Relaxed structures from a DFT study of the aqueous equilibrium [Ce(C6H6O7)(H2O)5]²⁺ ⇌ [Ce(C6H5O7)(H2O)5]⁺ + H⁺; ligand, in any protonation state: citrate

They can include metastable forms and fragments. Learned potentials proposed many of the starting structures.

A dissolved species (6 C, 1 Ce, 16 H and 12 O atoms, charge +2, singlet), relaxed in B3LYP-D4 in a continuum of water:
35
pbc="F F F"
Ce -0.304 -0.787 1.116
O 0.187 0.824 -0.112
C 0.176 0.787 -1.516
C -1.214 1.226 -2.018
C -2.364 0.494 -1.379
O -2.286 -0.242 -0.396
O -3.518 0.733 -1.967
C 1.237 1.727 -2.087
C 2.656 1.379 -1.718
O 3.014 0.401 -1.08
O 3.524 2.268 -2.191
C 0.429 -0.693 -1.942
O 0.71 -0.986 -3.099
O 0.263 -1.538 -0.976
H -1.292 1.125 -3.11
H -1.357 2.295 -1.787
H 1.037 2.755 -1.747
H 1.176 1.746 -3.186
O 2.154 -1.044 1.091
O 0.363 -2.35 2.975
O -2.21 -0.134 2.611
O -1.76 -2.82 0.977
O 0.45 0.841 2.848
H -4.243 0.27 -1.501
H 4.434 2.01 -1.945
H 2.626 -0.721 1.875
H 2.496 -0.526 0.325
H 1.113 -2.061 3.519
H -0.348 -2.572 3.599
H -2.266 0.806 2.848
H -3.09 -0.374 2.275
H -2.277 -2.898 0.158
H -1.315 -3.676 1.094
H 0.469 0.512 3.762
H 1.329 1.221 2.685

A dissolved species (6 C, 1 Ce, 18 H and 13 O atoms, charge +2, singlet), relaxed in B3LYP-D4 in a continuum of water:
38
pbc="F F F"
Ce -0.439 -1.262 -0.002
O 0.848 0.39 -0.086
C 0.605 1.622 -0.702
C 1.529 2.685 -0.103
C 1.317 2.88 1.378
O 0.398 2.4 2.025
O 2.24 3.665 1.923
C 0.832 1.482 -2.223
C 0.062 0.35 -2.903
O -0.519 -0.542 -2.163
O 0.027 0.309 -4.137
C -0.876 1.951 -0.463
O -1.224 3.198 -0.672
O -1.661 1.062 -0.157
H 2.575 2.391 -0.277
H 1.387 3.659 -0.599
H 1.904 1.282 -2.38
H 0.598 2.423 -2.742
O 1.292 -2.621 -1.232
O -0.772 -0.204 2.267
O -1.056 -3.115 1.659
O -2.932 -1.286 0.213
O -1.461 -3.272 -1.21
O 1.619 -1.844 1.405
H 2.059 3.782 2.876
H -2.187 3.317 -0.55
H 1.437 -2.355 -2.154
H 2.158 -2.568 -0.795
H -1.707 -0.105 2.508
H -0.412 0.708 2.219
H -0.73 -4.002 1.436
H -0.801 -2.965 2.584
H -3.323 -0.424 0.431
H -3.289 -1.92 0.857
H -2.231 -3.682 -0.783
H -0.824 -3.992 -1.349
H 1.45 -2.345 2.219
H 2.107 -1.052 1.683

A dissolved species (6 C, 1 Ce, 20 H and 14 O atoms, charge +2, singlet), relaxed in B3LYP-D4 in a continuum of water:
41
pbc="F F F"
Ce 0.528 -1.099 0.426
O -0.23 0.6 -0.523
C -0.13 1.982 -0.617
C -1.535 2.594 -0.375
C -2.553 1.97 -1.297
O -2.634 2.206 -2.487
O -3.361 1.096 -0.681
C 0.858 2.544 0.437
C 2.18 1.792 0.493
O 2.106 0.514 0.706
O 3.258 2.383 0.375
C 0.367 2.408 -2.021
O 0.482 3.567 -2.354
O 0.675 1.385 -2.817
H -1.506 3.675 -0.563
H -1.808 2.413 0.671
H 0.38 2.434 1.421
H 1.039 3.609 0.251
O 2.438 -2.759 0.322
O -0.606 0.13 2.326
O 1.774 -0.982 -1.768
O -0.212 -3.1 -0.996
O -2.006 -1.388 0.168
O 1.786 -1.362 2.654
O -0.291 -3.039 1.903
H -4.001 0.731 -1.325
H 0.997 1.718 -3.678
H 2.449 -3.382 -0.423
H 2.529 -3.3 1.123
H -1.451 0.531 2.066
H -0.805 -0.421 3.1
H 1.43 -0.2 -2.248
H 1.696 -1.728 -2.381
H -1.043 -2.924 -1.465
H 0.388 -3.497 -1.647
H -2.463 -0.538 0.018
H -2.468 -1.819 0.903
H 1.294 -1.745 3.398
H 2.126 -0.51 2.971
H -0.739 -3.697 1.346
H -0.937 -2.794 2.586

A dissolved species (6 C, 1 Ce, 18 H and 13 O atoms, charge +2, singlet), relaxed in B3LYP-D4 in a continuum of water:
38
pbc="F F F"
Ce -0.388 -1.243 -0.005
O 0.897 0.417 -0.073
C 0.636 1.654 -0.673
C 1.532 2.727 -0.05
C 1.304 2.898 1.432
O 0.387 2.397 2.064
O 2.211 3.688 1.995
C 0.881 1.543 -2.193
C 0.147 0.401 -2.896
O -0.411 -0.519 -2.174
O 0.119 0.381 -4.131
C -0.854 1.947 -0.444
O -1.231 3.186 -0.647
O -1.622 1.038 -0.15
H 2.585 2.457 -0.219
H 1.374 3.704 -0.534
H 1.959 1.373 -2.341
H 0.628 2.485 -2.701
O 1.327 -2.695 -1.094
O -0.819 -0.187 2.246
O -0.822 -3.375 1.315
O -2.844 -1.467 0.57
O -1.544 -2.975 -1.51
O 1.634 -1.776 1.486
H 2.02 3.793 2.948
H -2.198 3.28 -0.533
H 0.961 -3.372 -1.686
H 1.895 -3.162 -0.459
H -0.398 0.699 2.243
H -0.417 -0.668 2.987
H -0.123 -3.771 1.86
H -1.616 -3.348 1.874
H -3.424 -1.594 -0.198
H -3.198 -0.695 1.041
H -2.033 -2.585 -2.253
H -2.159 -3.589 -1.078
H 1.426 -2.067 2.389
H 2.18 -0.98 1.593

A dissolved species (6 C, 1 Ce, 18 H and 13 O atoms, charge +2, singlet), relaxed in B3LYP-D4 in a continuum of water:
38
pbc="F F F"
Ce 0.205 -1.396 0.111
O 0.22 0.727 -0.009
C -0.736 1.542 -0.632
C -0.057 2.702 -1.392
C 1.072 2.297 -2.317
O 1.191 2.699 -3.458
O 2.003 1.489 -1.795
C -1.744 2.067 0.428
C -1.048 2.763 1.57
O -0.786 1.953 2.608
O -0.737 3.938 1.577
C -1.543 0.629 -1.604
O -1.307 -0.631 -1.431
O -2.33 1.096 -2.42
H -0.808 3.251 -1.972
H 0.381 3.395 -0.656
H -2.317 1.215 0.815
H -2.427 2.782 -0.05
O 1.599 -1.409 -1.971
O 0.832 -3.516 1.314
O 0.042 -0.779 2.51
O 2.588 -1.1 0.812
O -0.513 -3.404 -1.218
O -2.044 -1.886 1.006
H 1.701 1.182 -0.904
H -0.326 2.452 3.31
H 1.94 -0.526 -2.208
H 2.363 -2.008 -1.983
H 1.378 -3.382 2.106
H 0.097 -4.088 1.592
H 0.848 -0.889 3.041
H -0.217 0.163 2.594
H 2.721 -0.559 1.608
H 3.156 -0.707 0.128
H 0.097 -4.161 -1.215
H -0.714 -3.229 -2.152
H -2.109 -2.354 1.855
H -2.672 -2.318 0.404

A dissolved species (6 C, 1 Ce, 16 H and 12 O atoms, charge +2, singlet), relaxed in B3LYP-D4 in a continuum of water:
35
pbc="F F F"
Ce -0.267 0.242 1.211
O -0.192 0.337 -0.924
C 0.61 -0.523 -1.7
C -0.157 -1.825 -1.992
C -0.709 -2.517 -0.777
O -0.806 -2.013 0.344
O -1.122 -3.741 -1.014
C 0.99 0.144 -3.036
C 1.598 1.527 -2.921
O 1.008 2.364 -2.064
O 2.538 1.906 -3.594
C 1.872 -0.849 -0.842
O 1.698 -0.615 0.42
O 2.894 -1.307 -1.339
H 0.469 -2.535 -2.553
H -1.024 -1.589 -2.633
H 1.68 -0.5 -3.593
H 0.07 0.255 -3.634
O 1.235 -0.093 3.156
O 1.128 2.281 1.056
O -2.632 0.589 0.534
O -1.625 -1.02 2.912
O -1.181 1.929 2.87
H -1.508 -4.138 -0.207
H 0.315 1.868 -1.556
H 0.956 0.316 3.992
H 2.162 0.17 3.025
H 0.818 3.12 1.434
H 1.504 2.495 0.185
H -3.219 1.043 1.161
H -2.778 1.008 -0.33
H -1.637 -1.983 2.78
H -1.367 -0.883 3.839
H -2.049 1.694 3.238
H -1.271 2.843 2.552

A dissolved species (6 C, 1 Ce, 18 H and 13 O atoms, charge +2, singlet), relaxed in B3LYP-D4 in a continuum of water:
38
pbc="F F F"
Ce 1.597 -0.531 -0.756
O -0.611 0.584 -0.1
C -1.505 -0.161 0.746
C -1.098 -0.047 2.234
C -1.116 1.355 2.795
O -1.755 1.713 3.76
O -0.314 2.19 2.107
C -2.952 0.293 0.507
C -3.46 0.169 -0.918
O -2.608 0.445 -1.907
O -4.61 -0.13 -1.181
C -1.29 -1.643 0.346
O -0.142 -1.896 -0.19
O -2.156 -2.48 0.573
H -0.069 -0.427 2.34
H -1.768 -0.669 2.837
H -3.63 -0.266 1.161
H -3.037 1.36 0.774
O 2.192 1.078 1.052
O 0.393 -0.726 -2.931
O 2.514 -1.756 1.209
O 2.243 -2.785 -1.628
O 3.52 -0.149 -1.395
O 1.411 1.767 -1.838
H -0.501 1.495 0.237
H -0.352 3.094 2.479
H -1.716 0.664 -1.551
H 2.838 1.764 0.817
H 1.449 1.54 1.485
H 0.415 0.042 -3.525
H -0.546 -0.965 -2.844
H 3.31 -1.361 1.602
H 2.732 -2.688 1.044
H 1.508 -3.366 -1.886
H 2.849 -2.77 -2.387
H 3.858 0.689 -1.758
H 1.9 2.462 -1.369
H 0.508 2.111 -1.941

A dissolved species with 12 outer waters (6 C, 1 Ce, 40 H and 24 O atoms, charge +2, singlet), relaxed in B3LYP-D4 in a continuum of water:
71
pbc="F F F"
Ce -0.156 -0.185 -0.449
O 0.232 1.67 -1.334
C 0.253 1.904 -2.717
C -1.16 2.312 -3.177
C -2.253 1.364 -2.746
O -2.096 0.444 -1.932
O -3.411 1.601 -3.293
C 1.243 3.024 -3.038
C 2.65 2.765 -2.553
O 3.09 1.662 -2.244
O 3.388 3.857 -2.522
C 0.638 0.565 -3.416
O 0.972 0.535 -4.6
O 0.511 -0.468 -2.654
H -1.205 2.431 -4.269
H -1.408 3.294 -2.74
H 0.888 3.968 -2.598
H 1.295 3.184 -4.127
O 2.313 -0.358 -0.537
O 0.76 -1.988 1.126
O -2.178 -0.013 0.997
O -1.357 -2.255 -1.024
O 0.436 1.299 1.447
H -4.14 0.962 -2.932
H 4.331 3.659 -2.209
H 2.726 -0.311 0.351
H 2.658 0.381 -1.085
H 1.592 -1.65 1.537
H 0.122 -2.072 1.863
H -2.303 0.933 1.274
H -3.045 -0.331 0.621
H -2.155 -2.116 -1.558
H -1.624 -2.837 -0.259
H 0.476 0.843 2.328
H 1.325 1.735 1.351
O -4.412 -3.595 -0.134
H -5.114 -4.072 0.334
H -3.577 -3.833 0.33
O -2.007 2.608 1.608
H -1.048 2.393 1.618
H -2.215 2.89 2.512
O 2.942 -0.595 2.173
H 3.703 -1.096 2.555
H 2.332 -0.388 2.913
O -1.388 -1.763 2.952
H -2.001 -1.931 3.684
H -1.814 -1.085 2.371
O -1.951 -3.852 1.066
H -1.81 -3.233 1.813
H -1.11 -4.36 0.983
O 5.126 -1.954 3.107
H 5.049 -2.919 3.028
H 5.327 -1.803 4.045
O -5.224 0.011 -2.433
H -6.091 0.439 -2.357
H -5.002 -0.311 -1.52
O 2.995 2.179 1.391
H 3.209 2.822 2.085
H 3.267 1.311 1.755
O 0.604 -4.757 0.584
H 1.097 -5.268 1.243
H 0.868 -3.824 0.732
O 0.689 -0.057 3.772
H 0.535 0.406 4.609
H -0.047 -0.703 3.674
O 5.862 3.449 -1.73
H 5.987 2.548 -1.39
H 6.099 4.028 -0.987
O -4.534 -0.907 0.045
H -4.527 -1.903 0.003
H -5.227 -0.683 0.684

A dissolved species with 12 outer waters (6 C, 1 Ce, 40 H and 24 O atoms, charge +2, singlet), relaxed in B3LYP-D4 in a continuum of water:
71
pbc="F F F"
Ce -0.21 -0.15 0.208
O -0.01 1.613 -0.891
C -0.14 1.72 -2.278
C -1.599 2.071 -2.617
C -2.598 1.144 -1.967
O -2.304 0.3 -1.11
O -3.826 1.302 -2.372
C 0.818 2.816 -2.809
C 2.259 2.455 -2.532
O 2.759 2.508 -1.404
O 2.927 2.032 -3.575
C 0.212 0.327 -2.884
O 0.362 0.178 -4.102
O 0.312 -0.61 -2.014
H -1.769 2.07 -3.704
H -1.819 3.089 -2.256
H 0.575 3.748 -2.281
H 0.66 2.951 -3.885
O 2.289 0.046 0.038
O 0.758 -1.822 1.839
O -2.115 -0.243 1.837
O -1.353 -2.328 -0.401
O 0.304 1.535 1.897
H -4.469 0.662 -1.879
H 3.843 1.646 -3.309
H 2.73 -0.051 0.918
H 2.527 0.925 -0.317
H 1.676 -1.564 2.094
H 0.234 -1.752 2.679
H -2.412 0.686 2.028
H -2.886 -0.748 1.473
H -1.253 -2.54 -1.342
H -1.035 -3.13 0.116
H 0.663 1.236 2.774
H 0.882 2.287 1.572
O -5.438 -0.312 -1.19
H -6.101 0.155 -0.659
H -4.929 -0.87 -0.549
O -0.51 -4.265 1.18
H -1.252 -4.218 1.83
H 0.161 -3.648 1.533
O 5.111 0.812 -2.975
H 5.634 1.221 -2.268
H 4.697 0 -2.567
O 1.228 0.546 4.236
H 1.267 1.1 5.03
H 0.508 -0.111 4.382
O 3.768 -1.321 -2.013
H 3.194 -1.52 -2.791
H 3.175 -0.947 -1.329
O -2.341 2.401 2.236
H -2.539 2.717 3.131
H -1.362 2.319 2.2
O 2.331 -1.8 -4.343
H 1.568 -1.178 -4.334
H 1.934 -2.682 -4.384
O -3.909 -1.803 0.534
H -4.296 -2.567 0.988
H -3.1 -2.138 0.083
O 1.719 3.552 0.922
H 2.061 3.229 0.056
H 2.505 3.799 1.431
O -0.792 -1.283 3.998
H -1.457 -0.929 3.363
H -1.244 -1.944 4.543
O -2.71 -3.944 2.823
H -2.624 -4.224 3.748
H -2.847 -2.984 2.869
O 3.08 -0.56 2.548
H 3.912 -0.903 2.907
H 2.607 -0.111 3.287

A dissolved species with 12 outer waters (6 C, 1 Ce, 42 H and 25 O atoms, charge +2, singlet), relaxed in B3LYP-D4 in a continuum of water:
74
pbc="F F F"
Ce 0.46 0 -0.578
O 1.761 1.649 -0.305
C 1.587 2.927 -0.852
C 2.269 3.944 0.085
C 1.876 3.587 1.502
O 0.699 3.526 1.855
O 2.88 3.294 2.294
C 2.168 2.944 -2.275
C 1.661 1.825 -3.19
O 0.973 0.859 -2.679
O 1.942 1.877 -4.395
C 0.071 3.162 -0.941
O -0.343 4.348 -1.244
O -0.682 2.193 -0.791
H 3.356 3.884 -0.041
H 1.937 4.967 -0.145
H 3.26 2.82 -2.193
H 1.986 3.91 -2.767
O 2.137 -1.622 -1.327
O -0.339 0.867 1.732
O -0.066 -2.014 0.94
O -2.087 -0.133 -0.576
O -0.514 -1.516 -2.264
O 2.424 -0.275 1.345
H 2.561 2.94 3.199
H -1.377 4.35 -1.406
H 1.851 -2.539 -1.096
H 3.052 -1.524 -0.955
H -1.325 0.891 1.828
H -0.042 1.798 1.804
H 0.383 -2.81 0.539
H 0.345 -1.885 1.81
H -2.516 0.194 0.258
H -2.46 -1.021 -0.745
H -1.272 -2.073 -1.984
H 0.036 -2.088 -2.86
H 2.099 -0.415 2.262
H 2.647 0.671 1.303
O 4.517 -1.293 -0.069
H 3.935 -0.997 0.668
H 4.913 -2.125 0.231
O -4.042 -1.437 2.955
H -3.798 -1.546 3.886
H -3.514 -2.115 2.465
O -3.23 1.694 -2.419
H -2.824 1.052 -1.794
H -4.145 1.398 -2.531
O -3.026 0.742 1.772
H -3.45 -0.005 2.279
H -3.618 1.506 1.835
O -2.83 4.289 -1.732
H -3.369 4.504 -0.954
H -3.035 3.339 -1.948
O 2.213 2.226 4.564
H 1.551 2.722 5.07
H 1.79 1.353 4.365
O 0.652 -3.361 -3.852
H 0.187 -4.06 -3.34
H 1.595 -3.511 -3.684
O -2.543 -3.141 1.406
H -1.644 -2.737 1.339
H -2.402 -4.032 1.763
O -0.849 -4.89 -2.077
H -1.61 -4.312 -1.837
H -1.193 -5.795 -2.114
O 1.105 -3.993 -0.415
H 1.626 -4.691 0.01
H 0.43 -4.443 -0.984
O 1.118 -0.167 3.762
H 0.404 0.137 3.15
H 0.719 -0.822 4.354
O -2.683 -2.917 -1.284
H -3.571 -2.972 -1.67
H -2.778 -3.11 -0.317

A dissolved species with 12 outer waters (6 C, 1 Ce, 42 H and 25 O atoms, charge +2, singlet), relaxed in B3LYP-D4 in a continuum of water:
74
pbc="F F F"
Ce -0.49 -0.657 -0.956
O 0.973 0.884 -1.188
C 0.709 2.208 -1.566
C 1.83 3.121 -1.066
C 1.997 3.087 0.435
O 1.21 2.539 1.205
O 3.082 3.706 0.848
C 0.572 2.284 -3.1
C -0.439 1.325 -3.728
O -0.864 0.311 -3.044
O -0.799 1.527 -4.895
C -0.643 2.582 -0.952
O -0.943 3.838 -0.877
O -1.402 1.669 -0.615
H 2.78 2.815 -1.53
H 1.653 4.165 -1.369
H 1.553 2.036 -3.535
H 0.325 3.306 -3.42
O 0.867 -2.107 -2.492
O -0.424 0.119 1.473
O -1.055 -2.693 0.529
O -2.967 -0.494 -0.675
O -1.867 -2.452 -2.245
O 1.617 -1.411 0.07
H 3.184 3.643 1.855
H -1.9 3.982 -0.485
H 0.487 -2.127 -3.408
H 1.746 -1.657 -2.576
H -1.326 0.291 1.851
H 0.055 0.972 1.462
H -0.635 -3.448 0.039
H -0.575 -2.633 1.384
H -3.347 0.37 -0.402
H -3.333 -1.14 -0.026
H -2.776 -2.508 -1.913
H -1.513 -3.354 -2.184
H 1.729 -2.3 0.473
H 2.092 -0.779 0.675
O 0.465 -4.446 -0.896
H 0.734 -3.727 -1.508
H 1.124 -4.414 -0.173
O -2.926 0.259 2.505
H -3.232 -0.652 2.287
H -3.009 0.35 3.467
O -0.285 -1.842 -4.932
H -0.788 -1.1 -4.546
H -0.951 -2.517 -5.132
O 2.715 -1.336 4.048
H 1.861 -1.726 3.754
H 3.338 -2.078 4.075
O 0.252 -2.098 2.957
H 0.098 -1.207 2.557
H -0.408 -2.19 3.661
O 3.014 -0.408 -2.623
H 2.428 0.153 -2.067
H 3.76 -0.637 -2.048
O 2.954 0.196 1.77
H 2.388 0.974 1.911
H 2.929 -0.305 2.62
O -4.218 1.702 0.579
H -5.18 1.61 0.659
H -3.842 1.291 1.395
O -3.569 -2.176 1.39
H -2.732 -2.638 1.152
H -4.249 -2.857 1.504
O 3.475 3.573 3.437
H 2.652 3.434 3.933
H 4.02 2.796 3.646
O -3.28 4.186 0.047
H -3.655 3.297 0.29
H -3.277 4.704 0.867
O 1.948 -3.818 1.429
H 2.846 -3.947 1.769
H 1.437 -3.424 2.164
